Calculated properties

## gas-phase TS for protolytic formation of WO2(CH3O)2 from WO2(CH3O)Cl and CH3OH with release of HCl, singlet reaction channel
ωB97X-D3(BJ) results
imaginary-mode wavenumber (magnitude): 589 1/cm
Hirshfeld fragment charge (first reactant): -0.11 e